Compound & Space group & Functional & Remark & Result & measured \\
\hline
CdPt$_4$S$_5$ & I$\bar{4}$m2 & HSE06 & - & calculated smallest direct gap 1.96 eV; calculated E$_g$^SOC 1.68 eV & - \\
Hg$_5$In$_2$Te$_8$ & I$\bar{4}$m2 & HSE06 & - & calculated smallest direct gap 0.83 eV & Hg5In2Te8 (F-43m): band gap = 0.7 eV (298 K) \\
Nd(NH2SO3)3·2H2O & P-1 & HSE06 & 4f levels left out & calculated smallest direct gap 7.49 eV & - \\
CsRbWMo$_2$Tc$_3$Sb$_3$Se$_3$ & P2$_1$/m & HSEsol & - & calculated smallest direct gap 0.45 eV; crystal density 6.78 g/cc; formation energy with respect to competing phases 78 meV/atom & - \\
Rb$_2$PtS & Cmcm & HSE06 & - & calculated smallest direct gap 1.95 eV; calculated E$_g$^SOC 1.69 eV; crystal density 5.45 g/cc; formation energy with respect to competing phases 50 meV/atom & - \\
MgSeO$_4$ & Cmcm & HSE06 & - & calculated smallest direct gap 5.45 eV & - \\
antifluorite Rb$_2$Se & - & HSE06 & - & calculated smallest direct gap 2.98 eV & - \\
Bi$_2$Be$_2$SiO$_7$ & P$\bar{4}$2$_1$m & HSE06 & - & calculated smallest direct gap 3.50 eV & - \\
AgMgPS$_4$ & Pc & HSE06 & - & calculated smallest direct gap 3.22 eV & - \\
AlAsS$_4$ & P2$_1$/c & HSE06+D3 & - & calculated smallest direct gap 2.81 eV; calculated E$_g$^SOC 2.78 eV; crystal density 2.77 g/cc; formation energy with respect to competing phases 100 meV/atom & - \\
Rb2SnTe3 & P-1 & HSE06 & - & calculated smallest direct gap 2.01 eV & - \\
Pd2SeI2 & I41/amd & HSE06 & - & calculated smallest direct gap 1.77 eV; calculated E$_g$^SOC 1.54 eV; crystal density 5.17 g/cc; formation energy with respect to competing phases -5 meV/atom & - \\